Simulation summary

crystal	symmetry	theory	remark	highest Γ-point phonon frequency [cm^-1]
Pb4CdS5	I4/m	PBEsol	without LO-TO splitting	227